[rev-vdW-DF2] amorphous InGaZnO4 surface with 6.9 OH groups per nm², band of the rock of SiH3 bonded to O (mixed with the skeletal bend at SiH3 bonded to O; 2 modes per cell) at the reacting site after the step O-H* + SiH3(NiPr2) → O-SiH3* + HNiPr2, in-plane cell area of 1.2 nm² (remark: not checked against measurements; one small patch, and a learned potential made the glass; the product may have lower forms): IR intensity per cell with the field normal to the surface = 19 km/mol
[r²SCAN on HSE06 geometries] monoclinic HfO2 (space group P21/c), S on O's site next to Sn on Hf's site, charge -1, spin 1/2, on the O site with 3 Hf at a mean 2.08 Å, about C1 symmetry, nucleus: Hf with 7 O at 2.06 to 2.20 Å, 3.88 Å from the atom with the most spin (remark: this charge is never the stable one; the isotropic part lacks core polarization): isotropic hyperfine coupling constant of ¹⁷⁷Hf = 10.9 MHz, ¹⁷⁷Hf dipolar HFC A_dip (A∥ = A_iso + 2A_dip) = 0.93 MHz
[r²SCAN+rVV10//rev-vdW-DF2] reaction Zr(cyclo[CCHCHCHCH])CpCl2* → ZrCpCl2* + cyclo[CCHCHCHCH]* on Al-terminated D023-ZrAl3(110) (remark: this method puts whole depositions too far uphill): reaction energy relative to isolated adsorbed species, without coadsorbate interactions = -0.01 eV
[r²SCAN+rVV10] shorted capacitor of polar (Pca21) Hf0.5Zr0.5O2 (001) on Ti-ended TiN(111) and under Ta-ended TaN(111), 8 cation planes thick, ordered alloy, rock-salt TiN and rock-salt TaN strained to fit the film, abrupt single-domain model, polarization counted from cubic fluorite, polarized away from the top interface, planes counted from the interface that the polarization points away from (remark: not checked against measurements; an electrode reconstructed; the film became distorted at an interface): PDOS of cation plane 7 at the Fermi level = 0.058 per eV per cation, PDOS of cation plane 8 at the Fermi level = 0.31 per eV per cation
[r²SCAN ΔSCF] amorphous In-Ga-Zn oxide (In:Ga:Zn = 1:4:1), Zn atom (with a share of the trapped electrons; neighbours O at 1.95, 1.98 and 2.02 Å; nearest metal In at 2.63 Å; 2.2 Å from the defect) at an O vacancy holding one H (charge -1; as H on metal; the missing O was bonded to 1 In, 1 Ga and 1 Zn; nearest metals Ga at 1.7 Å, In at 2.0 Å, Zn at 2.2 Å, Ga at 3.2 Å and Ga at 3.7 Å) (remark: not checked against measurements; a learned potential made the glass; metals trap two of the electrons, and in HSE06 such forms are almost never as stable as charge +1; without the cell's charged background, about 0.2 eV higher per unit of positive charge): Zn 2p core-level binding energy shift relative to the Zn average in the defect-free film = -0.02 eV
[HISS] C substituting for O, with F added, near the a-SiO2/a-InGaZnO4 interface, in the amorphous InGaZnO4, 1.7 Å away from interface 1 (remark: one site in one model; a metastable level in HSE06; the glass itself may hold the carrier; the passivant doesn't stay bonded at the defect; includes a wider rearrangement of the stack; the same calculation in HSE06 missed its lab check): E(+1/0) − EV, with EV of amorphous InGaZnO4 = 3.14 eV, E(0/-1) − EV, with EV of amorphous InGaZnO4 = 3.28 eV
[PBEsol on HSE06 geometries] GaN (gallium mononitride), vacancy-manganese pair (V_Ga–Mn_Ga), charge -2, spin 3/2, about Cs symmetry, nucleus: Ga with 4 N at 1.94 to 1.95 Å, 3.2 Å from the atom with the most spin, mean of 2 alike, the higher in isotropic coupling's size of 2 such (remark: may be spin-contaminated): ⁶⁹Ga quadrupolar coupling constant CQ = -3.85 MHz, site spin magnetisation (Voronoi-cell integration) = 0.016 electrons
[r2SCAN meta-GGA] amorphous In-Zn oxide (In:Zn = 1:5), O atom (bonded to 2 In and 2 Zn; 3.11 Å from the defect) at interstitial H (charge -1; as H on metal; nearest metals Zn at 1.6 Å, In at 1.9 Å, Zn at 2.2 Å, Zn at 3.1 Å and In at 3.2 Å) (remark: not checked against measurements; a learned potential made the glass; usually not the lowest form at this charge; includes a lasting rearrangement of the glass; without the cell's charged background, about 0.2 eV higher per unit of positive charge; with the core hole its sign may differ): initial-state oxygen 1s core-electron binding energy minus its mean value in the film without defects = 0.12 eV, O 1s binding energy shift in the initial-state approximation, relative to the same atom without the defect = 0.00 eV